Calculated properties

| Crystal | Case | Method | Remark | Result |
|---|---|---|---|---|
| M-phase (P21/c) ZrO2 (-101) film with 8 layers of metal ions and vacuum on both sides | surface excess of 1 O per 35 Å² on each side, as peroxo species | r²SCAN+rVV10 | not checked against measurements | effective co-ordination number of cation layer 1, counting inwards from the face whose vacuum level is higher 5.6; effective co-ordination number of cation layer 2, counting inwards from the face whose vacuum level is higher 6.8; effective co-ordination number of cation layer 3, counting inwards from the face whose vacuum level is higher 6.7; effective co-ordination number of cation layer 4, counting inwards from the face whose vacuum level is higher 6.8; effective co-ordination number of cation layer 5, counting inwards from the face whose vacuum level is higher 6.8; effective co-ordination number of cation layer 6, counting inwards from the face whose vacuum level is higher 6.7 |
| M-phase (P21/c) Hf0.5Zr0.5O2 (110) film with 6 layers of metal ions and vacuum on both sides | Hf/Zr/Hf/Zr plane sequence, bare faces | r²SCAN+rVV10 | not checked against measurements | eff. coordination no., cation layer 1 from the surface, avg. of both faces 5.3; eff. coordination no., cation layer 2 from the surface, avg. of both faces 6.5; eff. coordination no., cation layer 3 from the surface, avg. of both faces 6.7 |
| unsupported 8-cation-layer (110) slab cleaved from ferroelectric o-HfO2 (Pca21) | polar axis [001], HCl-covered surfaces (3 HCl/36 Å² each) | r²SCAN+rVV10 | not checked against measurements; some molecules are loosely bound and turn easily; sensitive to the arrangement of H | effective co-ordination number of cation layer 1, counting inwards from the face whose vacuum level is higher 6.6; effective co-ordination number of cation layer 2, counting inwards from the face whose vacuum level is higher 6.4; effective co-ordination number of cation layer 3, counting inwards from the face whose vacuum level is higher 6.7; effective co-ordination number of cation layer 4, counting inwards from the face whose vacuum level is higher 6.7; effective co-ordination number of cation layer 5, counting inwards from the face whose vacuum level is higher 6.7; effective co-ordination number of cation layer 6, counting inwards from the face whose vacuum level is higher 6.8 |